Calculated properties

La5N4 (I4/m) by r2SCAN → elongation of the crystal's equilibrium form 1, flatness of the Wulff polyhedron 1.14, percentage area of the main crystallographic form in the equilibrium habit 26 %, surface energy weighted by Wulff facet area fractions 0.72 J m⁻², energy of formation of a 5 nm nanocrystal -1.240 eV per atom, ECS sphericity 0.93
YScO2 (R-3m), temperature: 1800 by PET-MAD, by classical dynamics at 300 K → coefficient of linear thermal expansion (CLTE) at 300 K from MD simulations using a universal machine-learning potential 7.8 10⁻⁶/K
RhPtBe2 (Fm-3m), (331) surface by r2SCAN → work function Φ 4.74 eV
HfTi2 (11-20) surface (P6/mmm) by r2SCAN → specific surface energy 2.11 J m⁻²